First-principles data

- amorphous HfO2 with 6.7 OH per nm², reaction O-H* + HfCl4 → O-HfCl3* + HCl at a full inhibitor layer of butyl(dimethylamino)dimethylsilane (bound by SiMe2(nBu)(NMe2) + H* → SiC6H15* + C2H7N; 2.5 per nm²), 1.19 nm² cell, gas at 10 Pa: transition-state theory on rev-vdW-DF2//r²SCAN+rVV10 (remark: not checked against measurements; from a constrained structure, not a true saddle; one patch of a glass that a learned potential made; the top may be a constrained point on the way into the layer; with estimated vibrations) log10 of the rate constant of the reaction from the adsorbed state in s⁻¹ (250 °C) -6.1
- a-SiO₂ (4.1 OH/nm²), reaction Ru(tmm)(CO)3 → Ru(tmm)(CO)2* + CO (Ru(tmm)(CO)3 = tricarbonyl(trimethylenemethane)ruthenium) at a full inhibitor layer of phenylphosphonic acid (bound by PhPO3H2 + OH* → PC6H6O3* + H2O; 3.4 per nm²), cell footprint 1.45 nm², gas pressure set to 10 Pa: transition-state theory on HSE06-D3(BJ)//r²SCAN+rVV10 (remark: not checked against measurements; from a constrained structure, not a true saddle; one patch of a glass that a learned potential made; the slab has a lower form; with estimated vibrations) log10 of the rate constant of the reaction from the adsorbed state in s⁻¹ (250 °C) -50.4